First-principles data

Formula, Symmetry, Functional, Remark, Highest Γ-point phonon frequency [cm-1]
RbUF6, R-3, SevenNet-0 (machine-learned potential), without LO-TO splitting, 557
Sn3Sb2Se3Te3, C2/m, MACE-MPA-0 (machine-learned potential), without LO-TO splitting, 129
SrRuAs, P4/nmm, HSE06+D3(BJ), without LO-TO splitting, 287
YLuAl2O6, P4/mmm, SevenNet-l3i5 (machine-learned potential), without LO-TO splitting, 806
Cr5Au3, P4/mmm, MACE-MPA-0 (machine-learned potential), without LO-TO splitting, 178
PtPd3Ni4, I4/mmm, EAM (force field), without LO-TO splitting, 256
La2Rh4PtBi3, P-4m2, HSE, without LO-TO splitting, 217
NbRu2, P63/mmc, SevenNet-l3i5 (machine-learned potential), without LO-TO splitting, 261
Fe4Pd4Co5, I4/m, PET-OMat-S (machine-learned potential), without LO-TO splitting, 252
La2PdNiSb2, P-6m2, HSE, without LO-TO splitting, 206
Pt7Ni4, P-1, PET-OMat-S (machine-learned potential), without LO-TO splitting, 209
NaO2Br, C2/c, GGA-PBEsol, without LO-TO splitting, 695